r²SCAN run on Cl on O's site in amorphous In-Ga oxide (In:Ga = 1:1), Fermi level at the conduction band minimum, against ½Cl2 and ½O2 (remark: a learned potential made the glass; not checked against measurements) finished: root-mean-square deviation of the formation energy from its site average, charge +1 = 0.22 eV
HISS run on chlorine incorporated in place of oxygen in an amorphous In-Ga-O network (In-to-Ga ratio of 1 to 2), Fermi level at E_c, μ referenced to ½E[Cl2] and ½E[O2] (remark: a learned potential made the glass; not checked against measurements; some of its traps are shallow in r2SCAN, and may ionise in a larger cell) finished: root-mean-square deviation of the formation energy from its site average, charge -1 = 0.68 eV
HISS run on H_O (one H on an O site) in amorphous In-Ga-Zn oxide with In:Ga:Zn = 1:2:1, Fermi level at E_c, μ referenced to ½E[O2] and ½E[H2] (remark: a learned potential made the glass; not checked against measurements) finished: root-mean-square deviation of the formation energy from its site average, charge +1 = 0.35 eV
HSE06 run on O-site F dopant in amorphous InGaZnO (In/Ga/Zn = 3/2/1), Fermi level at E_c, μ referenced to ½E[F2] and ½E[O2] (remark: a learned potential made the glass; not checked against measurements; some of its traps are shallow in r2SCAN, and may ionise in a larger cell) finished: root-mean-square deviation of the formation energy from its site average, charge -1 = 0.59 eV
HSE06 (relaxed in HSE06) run on fluorine incorporated in place of oxygen in an amorphous In-Zn-O network (In-to-Zn ratio of 1 to 2), Fermi level at E_c, μ referenced to ½E[F2] and ½E[O2] (remark: a learned potential made the glass; not checked against measurements; some sites trap no further electrons) finished: root-mean-square deviation of the formation energy from its site average, charge +1 = 0.29 eV
DD-PBE0 run on O vacancy with two H inside, in amorphous InGaZnO (cation ratio In:Ga:Zn = 3:1:2), Fermi level at E_c, μ referenced to ½E[O2] and ½E[H2] (remark: a learned potential made the glass; not checked against measurements) finished: root-mean-square deviation of the formation energy from its site average, charge +2 = 0.46 eV, root-mean-square deviation of the formation energy from its site average, charge 0 = 0.37 eV
r²SCAN run on interstitial H in amorphous Ga-Zn-O with an Ga/Zn atomic ratio of 1/5, electron chemical potential at the CBM, ½H2 as the reservoir (remark: a learned potential made the glass; not checked against measurements; some of its traps are shallow in r2SCAN, and may ionise in a larger cell) finished: root-mean-square deviation of the formation energy from its site average, charge -1 = 0.27 eV
DD-PBE0 run on O-site Cl dopant in amorphous InGaZnO (In/Ga/Zn = 2/2/1), Fermi level at E_c, μ referenced to ½E[Cl2] and ½E[O2] (remark: a learned potential made the glass; not checked against measurements) finished: root-mean-square deviation of the formation energy from its site average, charge +1 = 0.77 eV
r²SCAN run on H_i in amorphous InGaZnO4 generated with a cooling rate of 270 K/ps, electron chemical potential at the CBM, ½H2 as the reservoir (remark: a learned potential made the glass; not checked against measurements) finished: root-mean-square deviation of the formation energy from its site average, charge +1 = 0.23 eV, std. dev. of ΔE_f among defect sites (charge state -1, only hydride sites kept at -1) = 0.34 eV
HSE06 (relaxed in HSE06) run on O-site Cl dopant in amorphous InGaZnO (In/Ga/Zn = 2/1/1), Fermi level at E_c, μ referenced to ½E[Cl2] and ½E[O2] (remark: a learned potential made the glass; not checked against measurements; some of its traps are shallow in r2SCAN, and may ionise in a larger cell) finished: root-mean-square deviation of the formation energy from its site average, charge -1 = 0.60 eV
HISS run on oxygen vacancy in amorphous indium–zinc oxide (In:Zn atomic ratio 1:1), electron chemical potential at the CBM, ½O2 as the reservoir (remark: a learned potential made the glass; not checked against measurements; some of its traps are shallow in r2SCAN, and may ionise in a larger cell) finished: root-mean-square deviation of the formation energy from its site average, charge 0 = 0.43 eV
DD-PBE0 run on interstitial O in amorphous In-Zn-O with an In/Zn atomic ratio of 1/5, electron chemical potential at the CBM, ½O2 as the reservoir (remark: a learned potential made the glass; not checked against measurements, and a related check on crystals missed) finished: root-mean-square deviation of the formation energy from its site average, charge 0 = 0.21 eV, root-mean-square deviation of the formation energy from its site average, charge -2 = 0.47 eV
DD-PBE0 run on O-site F dopant in amorphous InGaZnO (In/Ga/Zn = 2/1/2), Fermi level at E_c, μ referenced to ½E[F2] and ½E[O2] (remark: a learned potential made the glass; not checked against measurements; some sites trap no further electrons; some of its traps are shallow in r2SCAN, and may ionise in a larger cell) finished: root-mean-square deviation of the formation energy from its site average, charge -1 = 0.55 eV
DD-PBE0 run on O vacancy with two H inside, in amorphous InGaZnO (cation ratio In:Ga:Zn = 2:3:1), Fermi level at E_c, μ referenced to ½E[O2] and ½E[H2] (remark: a learned potential made the glass; not checked against measurements) finished: root-mean-square deviation of the formation energy from its site average, charge +2 = 0.54 eV, root-mean-square deviation of the formation energy from its site average, charge 0 = 0.42 eV
HSE06 (relaxed in HSE06) run on interstitial H in amorphous In-Ga oxide (In:Ga = 1:5), Fermi level at the conduction band minimum, against ½H2 (remark: a learned potential made the glass; not checked against measurements) finished: root-mean-square deviation of the formation energy from its site average, charge +1 = 0.29 eV, std. dev. of ΔE_f among defect sites (charge state -1, only hydride sites kept at -1) = 0.26 eV
HISS run on oxygen vacancy in amorphous indium–gallium oxide (In:Ga atomic ratio 2:1), electron chemical potential at the CBM, ½O2 as the reservoir (remark: a learned potential made the glass; not checked against measurements; some of its traps are shallow in r2SCAN, and may ionise in a larger cell) finished: root-mean-square deviation of the formation energy from its site average, charge 0 = 0.51 eV
DD-PBE0 run on interstitial hydrogen in amorphous indium gallium zinc oxide (In:Ga:Zn = 1:4:1), electron chemical potential at the CBM, ½H2 as the reservoir (remark: a learned potential made the glass; not checked against measurements) finished: root-mean-square deviation of the formation energy from its site average, charge +1 = 0.28 eV, std. dev. of ΔE_f among defect sites (charge state -1, only hydride sites kept at -1) = 0.42 eV
HISS run on oxygen vacancy in amorphous gallium–zinc oxide (Ga:Zn atomic ratio 5:1), electron chemical potential at the CBM, ½O2 as the reservoir (remark: a learned potential made the glass; not checked against measurements) finished: root-mean-square deviation of the formation energy from its site average, charge +2 = 0.60 eV, root-mean-square deviation of the formation energy from its site average, charge 0 = 0.40 eV
HSE06 run on O vacancy holding one H in amorphous In-Ga oxide (In:Ga = 3:1), Fermi level at E_c, μ referenced to ½E[O2] and ½E[H2] (remark: a learned potential made the glass; not checked against measurements; some of its traps are shallow in r2SCAN, and may ionise in a larger cell) finished: root-mean-square deviation of the formation energy from its site average, charge -1 = 0.53 eV
r²SCAN run on interstitial F in amorphous In2O3, Fermi level at the conduction band minimum, against ½F2 (remark: a learned potential made the glass; not checked against measurements) finished: root-mean-square deviation of the formation energy from its site average, charge -1 = 0.28 eV
HSE06 (relaxed in HSE06) run on O vacancy with two H inside, in amorphous InGaZnO (cation ratio In:Ga:Zn = 2:1:3), Fermi level at E_c, μ referenced to ½E[O2] and ½E[H2] (remark: a learned potential made the glass; not checked against measurements) finished: root-mean-square deviation of the formation energy from its site average, charge +2 = 0.54 eV, root-mean-square deviation of the formation energy from its site average, charge 0 = 0.49 eV
HSE06 (relaxed in HSE06) run on interstitial H in amorphous In-Zn-O with an In/Zn atomic ratio of 5/1, electron chemical potential at the CBM, ½H2 as the reservoir (remark: a learned potential made the glass; not checked against measurements; some of its traps are shallow in r2SCAN, and may ionise in a larger cell) finished: root-mean-square deviation of the formation energy from its site average, charge -1 = 0.47 eV
HSE06 (relaxed in HSE06) run on interstitial hydrogen in amorphous indium gallium zinc oxide (In:Ga:Zn = 1:1:2), electron chemical potential at the CBM, ½H2 as the reservoir (remark: a learned potential made the glass; not checked against measurements) finished: root-mean-square deviation of the formation energy from its site average, charge +1 = 0.22 eV, std. dev. of ΔE_f among defect sites (charge state -1, only hydride sites kept at -1) = 0.28 eV
HSE06 run on O vacancy holding one H in amorphous Ga-Zn oxide (Ga:Zn = 1:1), Fermi level at E_c, μ referenced to ½E[O2] and ½E[H2] (remark: a learned potential made the glass; not checked against measurements; some of its traps are shallow in r2SCAN, and may ionise in a larger cell) finished: root-mean-square deviation of the formation energy from its site average, charge -1 = 0.42 eV